crystal  space group  method  lowest zone-center optical phonon frequency (MLIP, imaginary shown as negative) [1/cm]  highest zone-centre mode wavenumber from an ML force field neglecting LO/TO splitting [1/cm]  MLIP-predicted frequency of the softest cell-doubling mode (negative for an unstable mode) [1/cm]  imaginary soft-mode frequency from an ML potential (most negative value, 0 if none) [1/cm]  maximum phonon frequency (machine-learning potential) [1/cm]  average phonon frequency from a machine-learning interatomic potential [1/cm]
orthorhombic Ba2Pd  Pnma, orthorhombic  a learned potential, harmonic, on a structure that the potential relaxed and DFT didn't  25  98  14  0  109  64
FeTi2O5  Cmcm  a learned potential, harmonic, on a structure that the potential relaxed and DFT didn't  100  778  62  0  869  379.5
rhombohedral Se3Sr4  R-3m, rhombohedral  a learned potential, harmonic, on a structure that the potential relaxed and DFT didn't  46  189  18  0  189  114